Task: estimate the r2SCAN meta-GGA result for rhombohedral Mg2Pt3O8 [No. 166].
Answer: mh (∥ ab) 2.6 m0 and m*h,∥c 3.0 m0

Q: What does r2SCAN+rVV10 give for triclinic C8H10N4O2 [No. 2]?
A: The hole mass 7° off [101] is 1.2 m0, the hole mass 18° off [110] is 13 m0 and the hole mass 23° off [1−1−1] is 34 m0.

Q: What does r2SCAN meta-GGA give for monoclinic CuMgAs2O7 [No. 14]?
A: The hole mass 4° off the ab-plane normal is 41 m0.

Task: estimate the r2SCAN+U result for monoclinic K2Co(SeO3)2 [No. 12].
Answer: b-axis hole mass mh,b 9.8 m0 and hole effective mass along [100] 13 m0

Q: What does r2SCAN+U give for monoclinic BaMo2O2(P2O7)2 [No. 14]?
A: The m*h,∥c is 21 m0.

Q: What does r2SCAN+U give for Ba2HfVO6 [I4/mmm]?
A: The mh (∥ ab) is 3.7 m0 and the m*h,∥c is 18 m0.

Q: What does r2SCAN meta-GGA give for monoclinic KV2AsO8 [No. 12]?
A: The b-axis hole mass mh,b is 1.6 m0, the hole mass 18° off [10−1] is 3.1 m0 and the hole mass 12° off [101] is 28 m0.

Task: estimate the r2SCAN+rVV10 result for tetragonal Tl2AgCuCl4 [No. 121].
Answer: mh (∥ ab) 6.5 m0 and m*h,∥c 4.0 m0

Task: estimate the r2SCAN+rVV10 result for orthorhombic K3TaTe2S2 [No. 42].
Answer: b-axis hole mass mh,b 0.51 m0, m*h,∥c 0.76 m0 and hole effective mass along [100] 5.9 m0

Task: estimate the r2SCAN meta-GGA result for CuAl5Se8 [P-42m].
Answer: mh (∥ ab) 1.0 m0

Q: What does r2SCAN+rVV10 give for BaCuAs [P-6m2]?
A: The mh (∥ ab) is 0.20 m0 and the m*h,∥c is 1.1 m0.

Task: estimate the r2SCAN meta-GGA result for monoclinic Cu2SO4 [No. 15].
Answer: hole mass 3° off the ab-plane normal 2.5 m0, hole mass 3° off the a-axis 4.3 m0 and b-axis hole mass mh,b 6.9 m0

Task: estimate the r2SCAN+U+rVV10 result for monoclinic NiMn5Br12 [No. 12].
Answer: b-axis hole mass mh,b 1.6 m0 and hole effective mass along [100] 1.6 m0

Q: What does r2SCAN meta-GGA give for orthorhombic ZnSeO4 [No. 31]?
A: The hole effective mass along [100] is 2.3 m0, the m*h,∥c is 4.9 m0 and the b-axis hole mass mh,b is 5.2 m0.

Q: What does r2SCAN+rVV10 give for monoclinic Rb2Hg2SnTe4 [No. 12]?
A: The b-axis hole mass mh,b is 0.35 m0, the effective mass of holes at 2° to the c-axis is 0.76 m0 and the hole effective mass at 2° from the normal to the bc plane is 24 m0.

Task: estimate the r2SCAN+rVV10 result for C9H6BrNO [P21/c].
Answer: hole mass 2° off [101] 4.6 m0

Q: What does r2SCAN meta-GGA give for CsTlBe2F8 [C2/m]?
A: The hole mass 6° off [10−1] is 8.8 m0, the b-axis hole mass mh,b is 26 m0 and the hole mass 9° off [101] is 30 m0.

Q: What does r2SCAN+rVV10 give for monoclinic K3PrY2Te6 [No. 12]?
A: The hole effective mass along [100] is 0.40 m0, the b-axis hole mass mh,b is 0.40 m0 and the out-of-plane hole effective mass (⊥ ab) is 2.2 m0.

Q: What does r2SCAN+rVV10 give for Ba2OAtF [C2/m]?
A: The b-axis hole mass mh,b is 2.2 m0.

Q: What does r2SCAN+rVV10 give for triclinic C13H16N2O3 [No. 2]?
A: The hole mass 12° off the (010) normal is 3.3 m0 and the hole mass 4° off the a-axis is 5.3 m0.

Task: estimate the r2SCAN meta-GGA result for monoclinic Au2O2(SO4) [No. 7].
Answer: b-axis hole mass mh,b 4.8 m0, hole mass 8° off [10−1] 7.4 m0 and hole mass 13° off [101] 16 m0

Q: What does r2SCAN+rVV10 give for triclinic C8H24AlGe2P [No. 2]?
A: The effective hole mass along a direction 9 degrees from the crystallographic b axis is 3.1 m0 and the hole mass 13° off the ab-plane normal is 12 m0.

Task: estimate the r2SCAN meta-GGA result for hexagonal CrN [No. 194].
Answer: mh (∥ ab) 2.6 m0 and m*h,∥c 2.9 m0

Q: What does r2SCAN meta-GGA give for orthorhombic Ba3CaBi2O9 [No. 71]?
A: The hole effective mass along [100] is 1.3 m0, the m*h,∥c is 3.5 m0 and the b-axis hole mass mh,b is 31 m0.

Task: estimate the r2SCAN+rVV10 result for triclinic C8H20AlN3 [No. 2].
Answer: hole mass 9° off the a-axis 4.6 m0, hole mass 20° off [10−1] 10 m0 and hole mass 16° off the (010) normal 24 m0

Task: estimate the r2SCAN meta-GGA result for trigonal KHgInF6 [No. 163].
Answer: mh (∥ ab) 25 m0

Task: estimate the r2SCAN meta-GGA result for triclinic Cu2Pt3O8 [No. 2].
Answer: hole mass 15° off the (010) normal 2.2 m0, hole effective mass at 6° from the normal to the bc plane 6.2 m0 and effective mass of holes at 11° to the c-axis 7.9 m0

Task: estimate the r2SCAN+rVV10 result for Cs2Na2PuS4 [C2/m].
Answer: hole effective mass at 2° from the normal to the bc plane 4.8 m0, b-axis hole mass mh,b 9.2 m0 and effective mass of holes at 2° to the c-axis 22 m0

Task: estimate the r2SCAN meta-GGA result for Ca6CrN5 [P63/mcm].
Answer: mh (∥ ab) 36 m0 and m*h,∥c 27 m0

Task: estimate the r2SCAN meta-GGA result for SrGe2P2 [P42mc].
Answer: mh (∥ ab) 0.35 m0 and m*h,∥c 0.37 m0

Q: What does r2SCAN+rVV10 give for Tl2GeOS2 [P-1]?
A: The hole effective mass at 3° from the normal to the bc plane is 0.77 m0, the hole mass 5° off [011] is 1.2 m0 and the effective mass of holes in the [01−1] direction is 1.9 m0.

Task: estimate the r2SCAN meta-GGA result for orthorhombic K3TbGe3O8(OH)2 [No. 62].
Answer: m*h,∥c 9.5 m0, hole effective mass along [100] 22 m0 and b-axis hole mass mh,b 42 m0